Calculated properties

an extra C atom at an interstitial site in an m-HfO2(010) stack between TiN(001) electrodes, O-enriched by 3.7 per nm² (in the electrode's outer plane at interface 1, 9.4×10¹³ per cm²) was studied in PBEsol (remark: one site in one model; not checked against measurements), where its formation energy at the electrode's Fermi level (against graphite) equals 1.91 eV.
Within PBEsol ΔSCF on r2SCAN+rVV10 geometries, a C atom (in C2H5Zn; bonded to 3 H and C) of the adsorbed product of the step ZnEt2 → ZnEt* + Et* on bare r-TiO2(110) (rutile phase) (coverage 0.87 per nm²) (remark: its lab check passed, but had no case like this; the product may have lower forms) is found to have a core-level C 1s binding energy (from the vacuum level of the adsorbate-free surface, calibrated to one measured line) of 290.08 eV.
Within r2SCAN ΔSCF on r2SCAN+rVV10 geometries, a C atom (bonded to H and 2 C; one of 5 alike) of intact adsorbed aniline on hydroxylated m-HfO2(001) at a bridging OH coverage of 7.6 nm⁻² (coverage 0.95 per nm²) (remark: its lab check passed, but had no case like this) is found to have a core-level C 1s binding energy (from the vacuum level of the adsorbate-free surface, calibrated to one measured line) of 289.86 eV.
Within r2SCAN on HSE06 geometries, Cr on Al's site in α-Al2O3 (space group R-3c) (charge +2, spin 1/2, about C1 symmetry, nucleus: O with 1 Cr at 1.68 Å and 3 Al at 1.99 to 2.23 Å, 1.68 Å from the atom with the most spin) (remark: in a test radical the isotropic part was over 25% off the all-electron value) is found to have an isotropic ¹⁷O hyperfine coupling a of 12.1 MHz and an axial ¹⁷O hyperfine coupling b (A∥ = a + 2b) of 5.83 MHz.
the aqueous oxidation of the Si-H bond of SiH2(SiH3)-H (a cluster model of silicon) by H2O2 with NH3 (3 further explicit waters, etchant at 1 mol/L, its parts already together, multistep oxidation) was studied in ωB97M-V/C-PCM//B3LYP-D4 (remark: this method missed its lab check), where its Gibbs energy of the reactant complex relative to the separated reactants (25 °C) equals 36.7 kJ/mol, its Gibbs energy of the first transition state relative to the separated reactants (Si-O forms, 25 °C) equals 67.8 kJ/mol, its Gibbs energy of the intermediate relative to the separated reactants (adduct, 25 °C) equals 61.2 kJ/mol, its Gibbs energy of the second transition state relative to the separated reactants (H-O forms, Si-H breaks and O-O breaks, 25 °C) equals 115.4 kJ/mol and its Gibbs energy of the product complex relative to the separated reactants (25 °C) equals -385.7 kJ/mol.
SiH3(NMe2) adsorbed on α-cristobalite SiO2(101) with 4.9 OCH3 per nm² (coverage 0.61 per nm², intact) was studied in r2SCAN+rVV10 in VASP (remark: not checked against measurements; at best metastable, as a reacted form is lower in r2SCAN+rVV10), where its adsorption energy (negative if bound) equals -0.44 eV.
Within r2SCAN+rVV10, the etch step *RuF4 + *F → RuF5(g) (the Ru is an adatom, and takes F from the terrace) on RuAl(110) at a terrace F density of 9.0 per nm² (1.00 nm² cell) (remark: not checked against measurements; includes a rearrangement of the surface; its electronic state is in doubt; other bonds change too; r2SCAN+rVV10's magnetism here may be an artefact; the open-shell product is less sure) is found to have a desorption energy of the gaseous product of 6.26 eV.
Within HSE06 on r2SCAN geometries, an O atom (bonded to 4 In; 2.95 Å from the defect) at an O vacancy holding two H (charge +2; as one H on metal and a hydroxyl; the missing O was bonded to 2 In and 2 Zn; nearest metals Zn at 1.9 Å, In at 2.1 Å, Zn at 2.6 Å, In at 3.0 Å and In at 3.6 Å) in amorphous ternary oxide containing indium and zinc in a mole ratio of 1 to 1 (remark: such values missed their lab check; a learned potential made the glass; the sign means little, as η is near 1) is found to have a quadrupole coupling C_Q of ¹⁷O of -2.08 MHz.
A tantalum-for-hafnium substitution in HZO (space group Pc) (net spin 0 μB at charge -3 and 1 μB at charge -4) was studied in r2SCAN (remark: one charge would lose its carrier to a band; such energies were too low in their lab check), where its vertical photoionization energy (electron release from charge -4) equals 0.93 eV.
A C atom (bonded to 3 H and Al) of intact adsorbed AlMe2Cl on partially F-terminated AlN(0001) (three F to every four top Al atoms) (coverage 1.00 per nm²) was studied in HSE06 ΔSCF on r2SCAN+rVV10 geometries (remark: not checked against measurements; the slab has an unscreened polarization field; at best metastable, as a reacted form is lower; a bond of the surface opens), where its core-level C 1s binding-energy shift (relative to C bonded to 3 H and Al in gaseous AlMe2Cl) equals -0.32 eV.
An interstitial hydrogen atom in cubic zinc sulfide (net spin 0 μB at charge +1 and 1 μB at charge 0) was studied in r2SCAN (remark: a lower electronic state was found; one charge is never the lowest (negative U); from an extrapolated curve; such values missed their lab check), where its relaxation energy (charge 0, from the geometry of charge +1) equals 1.58 eV.
Within r2SCAN, an In atom (bonded to 5 O and 1 H; to 5 O without the defect; 2.04 Å from the defect) at interstitial H (charge -1; as H on metal; nearest metals In at 1.9 Å, In at 2.0 Å, Zn at 2.8 Å, In at 2.9 Å and Zn at 3.1 Å) in amorphous ternary oxide containing indium and zinc in a mole ratio of 1 to 2 (remark: such values missed their lab check, which had only other elements; a learned potential made the glass; usually not the lowest form at this charge) is found to have a quadrupole coupling C_Q of ¹¹⁵In of 162 MHz and a field-gradient asymmetry η of 0.80.
a wurtzite Ga0.67Sc0.33N(0001) capacitor with short-circuited Cu(111) electrodes (8 cation planes thick, ordered alloy with zigzag chains of the rarer cation, fcc Cu strained to fit the film, abrupt single-domain model) was studied in PBEsol on r2SCAN+rVV10 geometries (remark: the same calculation in r2SCAN+rVV10 missed its lab check; includes any change in the interface's bonding), where its change in the electron barrier on polarization switching (pointing away from the electrode minus toward it) equals -0.01 eV.
Within CCSD(T)//ωB97X-D3(BJ), the gas-phase reaction between CuI and SiF2 yielding the insertion product Cu(SiF2I) (remark: the same calculation in ωB97M-V missed its lab check on transition metals' reaction enthalpies; a species has a lower, rearranged form) is found to have a reaction enthalpy at 298 K of -111.3 kJ/mol.
Within rev-vdW-DF2, the reaction Rh(CO)* → Rh* + CO* on Si-terminated MnP-type RhSi(011) (axes b < a < c) precovered with 2.5 Cl per nm² (1.58 nm² cell) is found to have a Rh-C distance in the transition state (breaking bond) of 2.66 Å, a magnitude of the transition state's imaginary frequency (rigid slab) of 33 cm-1, a net Bader charge on the adsorbate in the transition state of -0.56 e and a zero-point correction to the forward barrier of -0.02 eV.
the fifth transition state in the aqueous cleavage of the Ge-O bond of Ge(OH)F2-OGe(OH)3 (a cluster model of GeO2) by HF2⁻ (3 further explicit waters, etchant at 1 mol/L, associative path; at this point: H transfer) was studied in B3LYP-D4/C-PCM, where its Ge-O distance (bond to the leaving group) equals 1.957 Å and its magnitude of the imaginary frequency equals 597 cm-1.
A Zn atom (bonded to 4 O at 1.94 to 2.11 Å) in amorphous ternary oxide containing gallium and zinc in a mole ratio of 5 to 1 (defect-free, quenched sample 4) was studied in r2SCAN (remark: such values missed their lab check; a learned potential made the glass), where its quadrupole coupling C_Q of ⁶⁷Zn equals 23.2 MHz and its field-gradient asymmetry η equals 0.80.
Within r2SCAN+rVV10, interstitial hydrogen close to the interface of a-SiO2 on 1L MoS2 (0.4 Å into the monolayer MoS2 from interface 2, bonded to 1 O at charge +1, bonded to 1 S at charge -1, Fermi level at the VBM of monolayer MoS2, against H2 molecules) (remark: one site in one model; not converged with the cell's size; not checked against measurements) is found to have a formation energy (charge -1) of 3.10 eV.
Antisite disorder in PtAl2 (space group Fm-3m) (long-range order parameter 0.00, where 1 is ordered and 0 random) was studied in PBEsol (remark: the lattice partly rebuilt itself on relaxing; a cell changed shape, which a film might not allow), where its typical distance from Pt to the nearest Pt equals 2.88 Å, its typical distance from Pt to the nearest Al equals 2.48 Å and its typical distance from Al to the nearest Al equals 2.70 Å.
Within RPBE//rev-vdW-DF2, HI adsorbed on Ru(0001) precovered with 1.3 dmpd per nm² (1.59 nm² cell, dmpd: 2,4-dimethylpentadienyl) (remark: the same calculation in rev-vdW-DF2 missed its lab check on clean surfaces; an adsorbed state may be short-lived) is found to have an adsorption energy (negative if bound) of -0.09 eV.
Within rev-vdW-DF2, an ordered monolayer of the thiol C18H38S (R-SH → RS* + H*, R = octadecyl, H* on a surface anion) on bare (110)-oriented RuO2 surface (5.1 molecules per nm², 2 per cell) (remark: r2SCAN+rVV10's magnetism here may be an artefact; without spin, though the layer may be magnetic) is found to have a number of gauche bonds in the tails of 0 per cell, a mean number of bonds to the surface of 1 per molecule and a mean bond length from the molecule's S to the surface's Ru of 2.32 Å.
Within r2SCAN+rVV10, the (10-10) surface of α (corundum, R-3c) Ga2O3 (with water at a chemical potential of -1.5 eV from a free molecule's energy at 0 K, lowest termination found) (remark: this method missed its lab check) is found to have a surface energy of 1.75 J/m².
Within r2SCAN, the 13 O atoms (those within 4 Å of the defect) at interstitial H (charge -1; as H on metal; nearest metals In at 1.8 Å, In at 2.1 Å, In at 2.4 Å, Zn at 3.0 Å and Zn at 3.1 Å) in amorphous In-Zn oxide (In:Zn = 2:1) (remark: not checked against measurements; a learned potential made the glass; usually not the lowest form at this charge; without the cell's charged background, about 0.2 eV higher per unit of positive charge) is found to have a mean initial-state O 1s binding-energy shift (relative to the same atoms without the defect) of -0.19 eV.
An O atom (neighbours Zn at 1.98 Å (which has 4 O), Zn at 2.04 Å (4 O), In at 2.20 Å (6 O), In at 2.24 Å (5 O)) in amorphous ternary oxide containing indium and zinc in a mole ratio of 1 to 3 (defect-free, quenched sample 6, 1 eV broadening, energy scale calibrated to ZnO's measured peak) was studied in r2SCAN with a full core hole (remark: such values missed their lab check; a learned potential made the glass), where its onset of the O K-edge absorption (where the cross-section reaches 0.25 Mb) equals 531.72 eV, its centroid of the O K-edge absorption (over 528 to 548 eV) equals 538.28 eV, its peak energy of the O K-edge absorption (1st of 2 peaks) equals 533.4 eV and its peak energy of the O K-edge absorption (2nd of 2 peaks) equals 543.1 eV.
The reaction HCl(g) → Cl(surface) + 1/2 H2(g) on initially bare Ir(100), after adsorbing 6.8 Cl per nm² (1.18 nm² cell) was studied in r2SCAN+rVV10 (remark: this method missed its lab check), where its mean reaction energy (from zero up to this coverage) equals -1.35 eV.
Within binary-encounter-Bethe (BEB) theory on G0W0 levels//ωB97X-D3(BJ), gaseous HfCl4(NH3) (name: amminetetrachlorohafnium) (remark: not checked against measurements) is found to have a total electron-impact ionization cross section at 100 eV of 20.1 Å², a total electron-impact ionization cross section at 200 eV of 15.6 Å², a total electron-impact ionization cross section at 500 eV of 8.96 Å² and a total electron-impact ionization cross section at 1000 eV of 5.39 Å².
An O atom (bonded to 2 In and 1 Ga; 2.53 Å from the defect) at an O vacancy (charge 0; the missing O was bonded to 4 In; nearest metals In at 1.8 Å, In at 1.9 Å, In at 2.4 Å, In at 2.5 Å and Ga at 3.5 Å) in amorphous ternary oxide containing indium and gallium in a mole ratio of 2 to 1 was studied in HSE06 on r2SCAN geometries (remark: such values missed their lab check; a learned potential made the glass), where its quadrupole coupling C_Q of ¹⁷O equals 3.86 MHz.
An In atom (neighbours O at 2.01, 2.14, 2.15 and 2.28 Å; H at 1.75 Å; nearest metal Ga at 2.97 Å; 1.75 Å from the defect) at an O vacancy with one H 2.7 Å away (charge -1; as H on metal; the missing O was bonded to 4 In; the metals nearest to the vacant site are In at 1.9 Å, In at 2.3 Å, In at 2.6 Å, In at 2.7 Å and In at 2.8 Å) in non-crystalline In–Ga–Zn oxide with [In]:[Ga]:[Zn] = 3:1:1 was studied in HSE06 on r2SCAN geometries (remark: such values missed their lab check, which had only other elements; a learned potential made the glass; it may ionize in a larger cell; metals trap two of the electrons, and in HSE06 such forms are almost never as stable as charge +1), where its quadrupole coupling C_Q of ¹¹⁵In equals -375 MHz and its field-gradient asymmetry η equals 0.16.
Within PBE0-D3(BJ)/SMD//B3LYP-D4, the aqueous cleavage of the Si-Sb bond of Si(OH)3-SbH2 (a cluster model of antimony-doped silicon) by water (3 further explicit waters, in pure water, associative path) (remark: this method missed its lab check) is found to have a Gibbs energy of the reactant complex relative to the separated reactants (25 °C) of 6.7 kJ/mol, a Gibbs energy of the first transition state relative to the separated reactants (Si-O forms, 25 °C) of 61.8 kJ/mol, a Gibbs energy of the first intermediate relative to the separated reactants (adduct, 25 °C) of 58.1 kJ/mol, a Gibbs energy of the second transition state relative to the separated reactants (Si-Sb breaks and H transfer, 25 °C) of 60.6 kJ/mol, a Gibbs energy of the second intermediate relative to the separated reactants (with the bond broken and a new group on the center, 25 °C) of 27.8 kJ/mol and a Gibbs energy of the third transition state relative to the separated reactants (H transfer, 25 °C) of 26.6 kJ/mol.
an Zr atom dissolved interstitially in amorphous MoN (relaxed from the largest voids, mean over sites) was studied in r2SCAN (remark: a learned potential made the glass), where its Bader charge of Zr (at rest) equals 2.11 e, its Bader volume of Zr (at rest) equals 11.2 Å³, its magnetic moment of Zr (at rest) equals 0 μB and its distance from Zr to its nearest atom (at rest) equals 2.12 Å.
Within transition-state theory on r2SCAN+rVV10, the reaction In-O + NH3 → In-NH2 + H-O of one molecule with one In-O bond in In2O3 in the amorphous state (at one 2.16 Å bond picked as typical, with the attacked In bonded to 6 O, and the leaving O to 4 In at angles of 100°, 110° and 127° to the bond) (remark: not checked against measurements; a learned potential made the glass; other bonds change too; includes the molecule's move from another atom, where it may react more easily; no tunnelling or back reaction) is found to have a log10 of the prefactor in s⁻¹ (including the zero-point term, 25 °C) of 15.2, a log10 of the prefactor in s⁻¹ (including the zero-point term, 400 °C) of 14.0 and a log10 of the prefactor in s⁻¹ (including the zero-point term, 900 °C) of 13.6.
Within B3LYP-D4/C-PCM, the fourth transition state in the aqueous cleavage of the Si-N bond of SiF3-N(SiH3)2 (a cluster model of silicon nitride) by F⁻ (2 further explicit waters, etchant at 1 mol/L, associative path; at this point: Si-N breaks) is found to have a Si-N distance (bond to the leaving group) of 2.585 Å and a magnitude of the imaginary frequency of 81 cm-1.